compound	system	theory	remark	result
free-standing (100) slab of antipolar orthorhombic (Pbca) Hf0.5Zr0.5O2 with 6 cation layers	2 peroxo-type O adatom(s) per 27 Å² surface cell on each side, layer-by-layer Hf/Zr ordering, indices of the 10.0 × 5.2 × 5.1 Å bulk cell	one-shot HSE06 on r2SCAN+rVV10 orbitals and geometries	not checked against measurements; the k-mesh can miss a band edge	ionisation energy (mean of both faces) 8.79 eV; electron affinity (mean of both faces) 4.38 eV; calculated band gap (counting any surface states) 4.39 eV
a free-standing (-201) film of 6 cation layers cut from β (C2/m) Ga2O3	indexed on a 12.2 × 3.0 × 5.8 Å cell, 2×1 cell, with 2 × (O added as a peroxide) on each face per 45 Å² cell	r2SCAN+rVV10	the same calculation in HSE06 missed its lab check; the k-mesh can miss a band edge	ionisation energy (from the bulk band edge, mean of both faces) 9.77 eV
vacuum-separated ZrO2 (010) slab containing 5 cation layers and constructed from the monoclinic structure (space group P21/c)	uncovered surfaces	one-shot HSE06 on r2SCAN+rVV10 orbitals and geometries	this method missed its lab check; the k-mesh can miss a band edge	ionisation energy (from the bulk band edge, mean of both faces) 8.79 eV
a free-standing (100) film of 6 cation layers cut from polar orthorhombic (Pca21) ZrO2	polar axis c, 1×2 cell, bare, doped with 2 Ga for Zr and 1 O vacancy per 51 Å² cell, dopants in the outermost cation layer	r2SCAN+rVV10	not checked against measurements; the doped film is only metastable; the k-mesh can miss a band edge	ionisation energy (face near the dopants) 7.94 eV; ionisation energy (far face) 7.55 eV; electron affinity (face near the dopants) 3.96 eV; electron affinity (far face) 3.57 eV; calculated band gap (counting any surface states) 3.98 eV